First-principles data

With r2SCAN+rVV10, we obtain for amorphous Ge9Se67S24 (remark: a learned potential made the glass; this method failed its lab check; its conductivities tend to be low) a thermal conductivity at 600 K from Allen-Feldman theory of 0.124 W/mK.